At the r²SCAN level, NiAu7 [Fm-3m] shows a shear modulus of 24.4 GPa, a Young's modulus of 69.8 GPa, a Poisson ratio of 0.43, a density of 17.8 g/cm³, a hydrostatic bulk modulus of 159 GPa and a universal anisotropy index of 0.79. According to r²SCAN+rVV10, monoclinic GeS4Sr2 [P2_1/m] has a shear modulus of 18.9 GPa, a Young's modulus of 49.0 GPa, a Poisson ratio of 0.30, a density of 3.59 g/cm³, a hydrostatic bulk modulus of 39.6 GPa and a universal anisotropy index of 1.8. Experiment gives it a density of 3.56 g/cm³ (monoclinic, calculated from X-ray cell).